At the HSE06 + SOC level, hole carriers in cubic LiCa<sub>4</sub>B<sub>3</sub>N<sub>6</sub> (space group No. 229) shows a peak τ-scaled power factor σS²/τ at 300 K of 11 ×10¹⁰ W/(m K² s), a peak τ-scaled power factor σS²/τ at 600 K of 30 ×10¹⁰ W/(m K² s) and a peak τ-scaled power factor σS²/τ at 900 K of 51 ×10¹⁰ W/(m K² s).
According to r2SCAN+U, Y2CrSbO7 (space group Imma) (remark: without LO-TO splitting) has a highest Γ-point phonon frequency of 794 cm⁻¹.
According to r²SCAN, InNbO4 (space group Pnc2) (at 300 K) has a frequency at which the normalised accumulated lattice thermal conductivity for 100 nm crystallites reaches 50% of 89 cm⁻¹ and a frequency at which the normalised accumulated lattice thermal conductivity for 100 nm crystallites reaches 90% of 240 cm⁻¹.
According to r²SCAN, monoclinic Na<sub>5</sub>SnP<sub>3</sub> (space group No. 14) (at 300 K) has an a-axis κ<sub>ph</sub> within one 100 nm crystallite of 0.85 W m-1 K-1, a lattice thermal conductivity along the b axis within a single 100 nm grain of 0.69 W m-1 K-1 and a κ<sub>L</sub> along c in a single 100 nm grain of 0.67 W m-1 K-1.
According to r2SCAN+U, ScWMoO6 (space group P-31c) has a max. phonon frequency of 810 cm⁻¹, a phonon band center of 384 cm⁻¹, an equivalent Debye temperature for the first phonon frequency moment of 737 K, a largest gap in the vibrational density of states (VDOS) of 64 cm⁻¹, a zero-point energy of 71.4 meV atom⁻¹ and a c<sub>v</sub> at 298 K of 0.395 J g⁻¹ K⁻¹.
At the HSE06 + SOC level, hole carriers in cubic PdIn<sub>6</sub>Ga<sub>2</sub>O<sub>8</sub> (space group No. 225) (remark: The holes are so heavy that they may hop rather than move in bands, which the calculation assumes) shows a 900 K Seebeck coefficient when doped to 1e+18 carriers per cubic centimeter of 889 μV/K, a 900 K Seebeck coefficient when doped to 1e+19 carriers per cubic centimeter of 691 μV/K, a 900 K Seebeck coefficient when doped to 1e+20 carriers per cubic centimeter of 492 μV/K and a 900 K Seebeck coefficient when doped to 1e+21 carriers per cubic centimeter of 291 μV/K.
At the HSE06 + SOC level, electrons in BaAgGaF6 (space group P312) shows a 900 K Seebeck coefficient when doped to 1e+18 carriers per cubic centimeter of -564 μV/K, a 900 K Seebeck coefficient when doped to 1e+19 carriers per cubic centimeter of -367 μV/K and a 900 K Seebeck coefficient when doped to 1e+20 carriers per cubic centimeter of -180 μV/K.
At the r2SCAN+U and HSE06 level, monoclinic CoTeO<sub>4</sub> (space group No. 14) shows a position of the strongest infrared absorption band of 638 cm⁻¹, an absolute infrared intensity of the most intense band of 627 km/mol, a total IR intensity of 4084 km/mol and a highest infrared-active longitudinal optical mode frequency of 763 cm⁻¹.
According to r2SCAN + SOC, hole carriers in triclinic GaPO<sub>3</sub>S (space group No. 1) has a 900 K Seebeck coefficient when doped to 1e+18 carriers per cubic centimeter of 812 μV/K, a 900 K Seebeck coefficient when doped to 1e+19 carriers per cubic centimeter of 614 μV/K, a 900 K Seebeck coefficient when doped to 1e+20 carriers per cubic centimeter of 415 μV/K and a 900 K Seebeck coefficient when doped to 1e+21 carriers per cubic centimeter of 216 μV/K.
At the r2SCAN+rVV10 level, hexagonal La<sub>3</sub>AgSnSe<sub>7</sub> (space group No. 173) shows a max. phonon frequency of 270 cm⁻¹, a zone-center wavenumber ν<sub>LO</sub> of the highest longitudinal mode of 270 cm⁻¹, a phonon band center of 125 cm⁻¹, an equivalent Debye temperature for the first phonon frequency moment of 240 K, a largest gap in the vibrational density of states (VDOS) of 26 cm⁻¹ and a zero-point energy of 23.3 meV atom⁻¹.
At the r2SCAN+rVV10 and r2SCAN level, orthorhombic ZrGeTe<sub>3</sub>Se (space group No. 36) shows an average longitudinal optical (LO) phonon energy of 19 meV.
At the HSE level, electrons in the conduction band of monoclinic HoP<sub>5</sub> (space group No. 11) shows a peak τ-scaled power factor σS²/τ at 300 K of 3.9 ×10¹⁰ W/(m K² s), a peak τ-scaled power factor σS²/τ at 600 K of 10 ×10¹⁰ W/(m K² s) and a peak τ-scaled power factor σS²/τ at 900 K of 20 ×10¹⁰ W/(m K² s).
At the r²SCAN level, tetragonal TlPrMo<sub>2</sub>O<sub>8</sub> (space group No. 126) (at 300 K) shows an a-axis κ<sub>ph</sub> within one 100 nm crystallite of 1.0 W m-1 K-1, a lattice thermal conductivity along the b axis within a single 100 nm grain of 1.0 W m-1 K-1 and a κ<sub>L</sub> along c in a single 100 nm grain of 1.2 W m-1 K-1.
At the r²SCAN level, trigonal CdZn<sub>4</sub>S<sub>5</sub> (space group No. 156) shows an ion-clamped dielectric constant of 5.43, an ε<sub>ionic</sub> of 3.21, an index of refraction (n) of 2.33, a birefringence of 0.044, a below-gap reflectance of 0.159 and an electronic polarizability of 29.4 Å³ per formula unit. Experiment gives Cd0.2Zn0.8S (alloy) an electronic permittivity of 5.1 (infrared reflection).
According to r²SCAN, Ba2BiO4 (space group C2) has a maximum longitudinal piezoelectric coefficient e<sub>33</sub>* of 0.20 C/m2, an effective d<sub>33</sub> along the optimum direction of 2.7 pC/N, a largest shear piezoelectric strain coefficient of 3.3 pC/N, a hydrostatic d coefficient magnitude of 0.9 pC/N, a maximum longitudinal g coefficient of 10.3 mV m/N and a highest thickness coupling coefficient k_t² of 0.1 %.
According to r2SCAN + SOC, holes in Ca3Ga2Ge4O14 (space group C2) (remark: The holes are so heavy that they may hop rather than move in bands, which the calculation assumes) has a 900 K Seebeck coefficient when doped to 1e+18 carriers per cubic centimeter of 808 μV/K, a 900 K Seebeck coefficient when doped to 1e+19 carriers per cubic centimeter of 610 μV/K, a 900 K Seebeck coefficient when doped to 1e+20 carriers per cubic centimeter of 412 μV/K and a 900 K Seebeck coefficient when doped to 1e+21 carriers per cubic centimeter of 212 μV/K.
According to HSE06 + SOC, hole carriers in monoclinic RbVO<sub>2</sub>(SeO<sub>4</sub>)·3H<sub>2</sub>O (space group No. 4) (remark: The holes are so heavy that they may hop rather than move in bands, which the calculation assumes) has a peak τ-scaled power factor σS²/τ at 300 K of 1.6 ×10¹⁰ W/(m K² s), a peak τ-scaled power factor σS²/τ at 600 K of 0.93 ×10¹⁰ W/(m K² s) and a peak τ-scaled power factor σS²/τ at 900 K of 0.78 ×10¹⁰ W/(m K² s).
According to r²SCAN, tetragonal ordered Sn<sub>0.25</sub>Ge<sub>0.5</sub>Si<sub>0.25</sub> (space group No. 122) (remark: signs depend on the cell's orientation) has a SHG tensor component d<sub>14</sub> of 38.0 pm/V.
At the r2SCAN and r2SCAN+rVV10 level, rhombohedral KYTe<sub>2</sub> (space group No. 166) shows an ion-clamped dielectric constant of 5.90, an ε<sub>ionic</sub> of 5.46, an index of refraction (n) of 2.43, a birefringence of 0.379, a below-gap reflectance of 0.174 and an electronic polarizability of 20.7 Å³ per formula unit.
At the HSE06 + SOC level, electrons in the conduction band of monoclinic HfO<sub>2</sub> shows a 600 K Seebeck coefficient when doped to 1e+18 carriers per cubic centimeter of -663 μV/K, a 600 K Seebeck coefficient when doped to 1e+19 carriers per cubic centimeter of -465 μV/K, a 600 K Seebeck coefficient when doped to 1e+20 carriers per cubic centimeter of -272 μV/K and a 600 K Seebeck coefficient when doped to 1e+21 carriers per cubic centimeter of -113 μV/K.
According to HSE, triclinic Sr<sub>4</sub>PtZr<sub>3</sub>O<sub>12</sub> (space group No. 2) has an ion-clamped dielectric constant of 4.42, an index of refraction (n) of 2.10, a birefringence of 0.014, a below-gap reflectance of 0.126 and an electronic polarizability of 34.3 Å³ per formula unit.
At the HSE06 + SOC level, orthorhombic Sc<sub>2</sub>TeS<sub>2</sub> (space group No. 71) shows an a-axis electrical conductivity per relaxation time σ/τ of the undoped material at 900 K of 0.0014 ×10¹⁸ per Ω m s, an undoped electrical conductivity over relaxation time along the b axis at 900 K of 0.00051 ×10¹⁸ per Ω m s and a ratio of c-axis electrical conductivity to relaxation time at 900 K without doping of 0.00074 ×10¹⁸ per Ω m s.
According to r²SCAN, Gd(SO4)F (space group Pnma) has a square root of the a-axis mean-square displacement of Gd at 298 K of 0.070 angstrom, a √⟨u_b²⟩ of Gd at 298 K of 0.078 angstrom, a r.m.s. amplitude of thermal vibration of Gd along the c-axis at T = 298 K of 0.072 angstrom, a square root of the a-axis mean-square displacement of S at 298 K of 0.080 angstrom, a √⟨u_b²⟩ of S at 298 K of 0.088 angstrom and a r.m.s. amplitude of thermal vibration of S along the c-axis at T = 298 K of 0.067 angstrom.
According to r²SCAN, rhombohedral La<sub>4</sub>Ge<sub>3</sub>S<sub>12</sub> (space group No. 161) has a static ε<sub>r</sub> of 22.6.